Computed values

At the LDA level, ordered Hf₀.₅Zr₀.₅SSe (P2/m, No. 10) (remark: doubtful: the gap is so narrow that the bands may be inverted) shows a hole effective mass (harmonic mean over directions) of 0.447 mₑ.
At the LDA level, a sheet of ZrSnSSe₃ (Cm, No. 8) (2-layer slab) shows a hole effective mass (harmonic mean over directions) of 0.281 mₑ.
At the PBE+D3(BJ) level, a sheet of MoSSe (P6₃mc, No. 186) (1-layer slab) shows a hole effective mass (harmonic mean over directions) of 0.676 mₑ.
According to PBE, LaLuY2N3F3 (Pm) has a hole effective mass (harmonic mean over directions) of 0.922 mₑ.